Calculated properties

| formula | space group | functional | result |
|---|---|---|---|
| TlSn2I5 | I4/mcm | r2SCAN+rVV10 | energy separation to the next band at the valence band maximum 0.19 eV; minimum CB to CB+1 separation ΔE_min around the CBM 0.65 eV; minimum splitting between the top two valence bands near the VBM 0.00 eV |
| layered perovskite TiLaNaO4 | - | a calculation of effective masses (r2SCAN on HSE06's structure, without spin-orbit coupling) | energy separation to the next band at the valence band maximum 0.49 eV; minimum CB to CB+1 separation ΔE_min around the CBM 0.00 eV; minimum splitting between the top two valence bands near the VBM 0.00 eV |
| SnCrKS4 | Pm | r2SCAN+rVV10 | energy separation to the next band at the valence band maximum 0.18 eV; minimum CB to CB+1 separation ΔE_min around the CBM 0.95 eV; minimum splitting between the top two valence bands near the VBM 0.07 eV |
| SnAs2S | P21/m | r2SCAN+rVV10 | energy separation to the next band at the valence band maximum 0.56 eV; minimum CB to CB+1 separation ΔE_min around the CBM 0.04 eV; minimum splitting between the top two valence bands near the VBM 0.43 eV; minimum in-plane m_e* 0.11 m₀; in-plane m*_e,max/m*_e,min 1.2 |
| Nb3Pb2TlO10 | C2/m | r2SCAN meta-GGA | energy separation to the next band at the valence band maximum 0.19 eV; minimum CB to CB+1 separation ΔE_min around the CBM 0.00 eV; minimum splitting between the top two valence bands near the VBM 0.00 eV; abs(E_c↑ − E_c↓) 0.00 eV; splitting between the spin-up and spin-down valence band maxima 0.00 eV |
| Ba4SnS5 | I4/mmm | a calculation of effective masses (r2SCAN on HSE06's structure, without spin-orbit coupling) | energy separation to the next band at the valence band maximum 1.35 eV; minimum CB to CB+1 separation ΔE_min around the CBM 0.89 eV; minimum splitting between the top two valence bands near the VBM 1.23 eV; direction-averaged effective mass of electrons or holes, whichever is heavier (r2SCAN) 0.30 m₀ |
| ScOI | Pmmn | r2SCAN meta-GGA | energy separation to the next band at the valence band maximum 0.07 eV; minimum splitting between the top two valence bands near the VBM 0.00 eV |
| Ga2Mg2Se2S3 | P-3m1 | r2SCAN+rVV10 | energy separation to the next band at the valence band maximum 0.00 eV; minimum CB to CB+1 separation ΔE_min around the CBM 0.51 eV; minimum splitting between the top two valence bands near the VBM 0.00 eV; abs(E_c↑ − E_c↓) 0.00 eV; splitting between the spin-up and spin-down valence band maxima 0.00 eV; larger of the average electron and hole effective masses 2.19 m₀ |